chlorine-passivated Si0.5Ge0.5(100)-2×1 surface (one Cl on each dimer atom), C atom (in C2H5; bonded to 3 H and C) of reacted GaEt3 (split into C4H10ClGa (with Cl from the slab, on Cl) and C2H5 (on Ge)), coverage 0.82 per nm² | HSE06 ΔSCF on r2SCAN+rVV10 geometries (remark: its lab check passed, but had no case like this; one random arrangement of the alloy; other products may be lower) | C 1s BE (vs. E_vac of the adsorbate-free surface, one-point calibration to experiment) 289.79 eV
amorphous GaZnO_x (Ga/Zn = 1/1), O atom (neighbours Ga at 1.83 Å (which has 4 O), Ga at 1.88 Å (4 O), Ga at 2.11 Å (5 O)), defect-free, quenched sample 7, 1 eV broadening, energy scale calibrated to ZnO's measured peak | LAK with a full core hole on r2SCAN geometries (remark: not checked against measurements; a learned potential made the glass) | maximum cross-section σ_max of the 1st of 3 O K-edge absorption peaks 1.16 Mb | O K-edge XANES peak height (absolute cross section, 2nd of 3 peaks) 0.99 Mb | O K-edge absorption cross section at the 3rd of 3 peaks 0.56 Mb